Q: What does LAK ΔSCF on r2SCAN geometries give for an O atom (neighbours Ga at 1.85 Å (which has 4 O), Ga at 1.96 Å (5 O), In at 2.16 Å (5 O)) in InGaZnO₄ (amorphous) (defect-free, quenched sample 1) (remark: not checked against measurements; a learned potential made the glass)?
A: The O 1s binding energy relative to the average for oxygen in the defect-free film is 0.55 eV.